Simulation summary

We ran ωB97M-V//ωB97X-D3(BJ) on dissociative electron attachment to gas-phase WF2(NH2) yielding WF(NH2)⁻ + F (remark: not checked against measurements; a ground state's spin is unsure) and found that its 0 K thermochemical limit for the reaction is 4.90 eV. We ran CCSD(T)//ωB97X-D3(BJ) on the gas-phase dissociative ionization e⁻ + InMe2(SH) → InMe2⁺ + SH + 2 e⁻ (remark: not checked against measurements) and found that its 0 K thermochemical limit for the reaction is 9.27 eV. When the appearance of I⁺ from gaseous MnI(CO)3 under electron impact (co-products: Mn(CO)3 + 2 e⁻) is calculated with r²SCAN-D4//ωB97X-D3(BJ) (remark: not checked against measurements; includes a large, rough spin-orbit shift; a ground state's spin is unsure), the 0 K thermochemical limit for the reaction is 13.48 eV. We ran CCSD(T)//ωB97X-D3(BJ) on the gas-phase dissociative ionization e⁻ + SiCl2(NMe2) → SiCl2 + NMe2⁺ + 2 e⁻ (remark: not checked against measurements; a ground state's spin is unsure; the ion is taken intact, though it has a lower isomer) and found that its 0 K thermochemical limit for the reaction is 11.23 eV. We ran CCSD(T)//ωB97X-D3(BJ) on the gas-phase reaction e + SiH3(NSi2H6) → SiH3 + NSi2H6⁺ + 2e with rearrangement of the cation (remark: not checked against measurements) and found that its 0 K thermochemical limit for the reaction is 10.45 eV. When the gas-phase dissociative electron attachment e⁻ + ScEtCl2 → ScCl2 + C2H5⁻ is calculated with ωB97M-V//ωB97X-D3(BJ) (remark: not checked against measurements; unsure, as CCSD(T) disagrees), the 0 K thermochemical limit for the reaction is 3.10 eV. When gas-phase TaCl5⁺ production via e⁻ + TaCl5(PH3) → TaCl5⁺ + PH3 + 2e⁻ is calculated with PBE0-D3(BJ)//ωB97X-D3(BJ) (remark: not checked against measurements), the 0 K thermochemical limit for the reaction is 10.81 eV. We ran r²SCAN-D4//ωB97X-D3(BJ) on dissociative electron capture by gaseous FeH(CO) to form the FeH⁻ anion and neutral CO (remark: not checked against measurements) and found that its 0 K thermochemical limit for the reaction is 1.05 eV. When the gas-phase dissociative ionization e⁻ + MoCpH(CO)2 → MoCp(CO)2⁺ + H + 2 e⁻ is calculated with r²SCAN-D4//ωB97X-D3(BJ) (remark: not checked against measurements; a ground state's spin is unsure), the 0 K thermochemical limit for the reaction is 9.69 eV. When the gas-phase dissociative electron attachment e⁻ + InMe2(Me-amd) → InMe2 + Me-amd⁻ (Me-amd: N,N'-dimethylacetamidinato) is calculated with ωB97M-V//ωB97X-D3(BJ) (remark: not checked against measurements), the 0 K thermochemical limit for the reaction is 1.96 eV. We ran CCSD(T)//ωB97X-D3(BJ) on the dipolar dissociation (DD) channel e⁻ + AlH3(AsH3) → H⁻ + [AlH2(AsH3)]⁺ + e⁻ (gas phase) (remark: not checked against measurements) and found that its 0 K thermochemical limit for the reaction is 8.79 eV. We ran r²SCAN-D4//ωB97X-D3(BJ) on the gas-phase dissociative electron attachment e⁻ + TiF2(NMe2)2 → TiF2(NMe2) + NMe2⁻ (remark: not checked against measurements) and found that its 0 K thermochemical limit for the reaction is 2.78 eV. We ran CCSD(T)//ωB97X-D3(BJ) on the gas-phase dissociative electron attachment e⁻ + Sb(vinyl)Cl2 → SbCl2 + C2H3⁻ (remark: not checked against measurements) and found that its 0 K thermochemical limit for the reaction is 2.17 eV. We ran PBE0-D3(BJ)//ωB97X-D3(BJ) on the gas-phase dissociative ionization e⁻ + Ti(OMe)2 → Ti(OMe) + OCH3⁺ (rearranged) + 2 e⁻ (remark: not checked against measurements; a ground state's spin is unsure) and found that its 0 K thermochemical limit for the reaction is 12.13 eV. We ran ωB97M-V//ωB97X-D3(BJ) on the gas-phase dissociative ionization e⁻ + SiCpF → SiCp⁺ + F + 2 e⁻ (remark: not checked against measurements) and found that its 0 K thermochemical limit for the reaction is 11.18 eV. When the appearance of O⁺ from gaseous NbO2Br under electron impact (co-products: NbOBr + 2 e⁻) is calculated with ωB97M-V//ωB97X-D3(BJ) (remark: not checked against measurements), the 0 K thermochemical limit for the reaction is 20.36 eV. We ran ωB97M-V//ωB97X-D3(BJ) on the gas-phase dissociative ionization e⁻ + InMe2(OSiMe3) → InMe2 + OSiMe3⁺ (rearranged) + 2 e⁻ (remark: not checked against measurements) and found that its 0 K thermochemical limit for the reaction is 10.16 eV. We ran B2GP-PLYP-D3(BJ)//ωB97X-D3(BJ) on the appearance of F⁺ from gaseous C2F6 under electron impact (co-products: C2F5 + 2 e⁻) (parent molecule: hexafluoroethane) (remark: this method's mean absolute error is over its lab check's limit) and found that its 0 K thermochemical limit for the reaction is 22.61 eV. When the gas-phase dissociative ionization e⁻ + W(NH3) → W⁺ + NH3 + 2 e⁻ is calculated with ωB97M-V//ωB97X-D3(BJ) (remark: not checked against measurements), the 0 K thermochemical limit for the reaction is 8.75 eV. We ran r²SCAN-D4//ωB97X-D3(BJ) on the gas-phase dissociative electron attachment e⁻ + WF → W⁻ + F (remark: not checked against measurements) and found that its 0 K thermochemical limit for the reaction is 4.73 eV. We ran ωB97M-V//ωB97X-D3(BJ) on the appearance of F⁺ from gaseous HfF2 under electron impact (co-products: HfF + 2 e⁻) (remark: not checked against measurements; the spin-orbit correction may lower a closed shell slightly too much) and found that its 0 K thermochemical limit for the reaction is 24.14 eV. When the gas-phase dissociative ionization e⁻ + HNiPr2 → CH3CHNHCH(CH3)2 + CH3⁺ + 2 e⁻ (parent molecule: diisopropylamine) is calculated with ωB97M-V//ωB97X-D3(BJ), the 0 K thermochemical limit for the reaction is 13.14 eV. When gas-phase MoF5⁺ production via e⁻ + Mo(CF3)F5 → MoF5⁺ + CF3 + 2e⁻ is calculated with ωB97M-V//ωB97X-D3(BJ) (remark: not checked against measurements), the 0 K thermochemical limit for the reaction is 11.06 eV. We ran B2GP-PLYP-D3(BJ)//ωB97X-D3(BJ) on the gas-phase electron–AsOBr2 collision process yielding the AsOBr⁺ fragment ion, a neutral Br atom and 2 free electrons (remark: not checked against measurements) and found that its 0 K thermochemical limit for the reaction is 11.28 eV. When dissociative electron attachment to gas-phase MoO2S yielding MoO2⁻ + S is calculated with CCSD(T)//ωB97X-D3(BJ) (remark: not checked against measurements; some of this molecule's thresholds have a large triples correction), the 0 K thermochemical limit for the reaction is 2.20 eV. When Nb–S bond scission on electron attachment to gas-phase NbS giving Nb⁻ and neutral S is calculated with r²SCAN-D4//ωB97X-D3(BJ) (remark: not checked against measurements; an atom's spin-orbit lowering may be too small), the 0 K thermochemical limit for the reaction is 4.92 eV. We ran r²SCAN-D4//ωB97X-D3(BJ) on gas-phase InH2⁺ production via e⁻ + InH2(NH3) → InH2⁺ + NH3 + 2e⁻ (remark: not checked against measurements) and found that its 0 K thermochemical limit for the reaction is 7.42 eV. When the gas-phase electron-impact dissociative ionization InCl(PH3) + e⁻ → PH3⁺ + InCl + 2e⁻ is calculated with B2GP-PLYP-D3(BJ)//ωB97X-D3(BJ) (remark: not checked against measurements), the 0 K thermochemical limit for the reaction is 9.91 eV. When the gas-phase dissociative electron attachment e⁻ + AlH2(nBu) → AlH(nBu) + H⁻ is calculated with CCSD(T)//ωB97X-D3(BJ) (remark: not checked against measurements), the 0 K thermochemical limit for the reaction is 2.90 eV. When dissociative electron attachment to gas-phase InCl(NH2)2 yielding In(NH2)2⁻ + Cl is calculated with PBE0-D3(BJ)//ωB97X-D3(BJ) (remark: not checked against measurements), the 0 K thermochemical limit for the reaction is 2.29 eV. We ran ωB97M-V//ωB97X-D3(BJ) on the gas-phase dissociative ionization e⁻ + InH(NMe2)2 → InH(NMe2) + NMe2⁺ + 2 e⁻ (remark: not checked against measurements; a ground state's spin is unsure; the ion is taken intact, though it has a lower isomer) and found that its 0 K thermochemical limit for the reaction is 11.32 eV. We ran r²SCAN-D4//ωB97X-D3(BJ) on the gas-phase reaction e + GaCl2(OSiH3) → SiH3O⁺ + GaCl2⁻ + e (ion-pair formation, rearranged cation) (remark: not checked against measurements) and found that its 0 K thermochemical limit for the reaction is 7.61 eV.